DFT results

Q: What does HSE06 at r²SCAN's lattice give for the C_{O}–Zr_{Al} center in alpha-alumina (R-3c, #167) (q = -1, point group C1)?
A: The interatomic distance d_C–Al from the defect C, averaged over 2 adjacent Al atoms is 1.870 Å.